Calculated properties

- As$_3$Ca$_2$ in P2/c, monoclinic: r²SCAN mean Bader charge on calcium atoms 1.43 e, mean Bader charge on arsenic atoms -0.95 e
- BaS$_2$Te in Imm2, orthorhombic: r2SCAN+rVV10 shifted to the HSE06 gap long-wavelength refractive index 2.42, ε$_∞$ 5.86, n(589 nm) 2.69, double refraction at long wavelengths 0.364, Δn at 589 nm 0.345, direct absorption onset at α = 1 μm⁻¹ 2.13 eV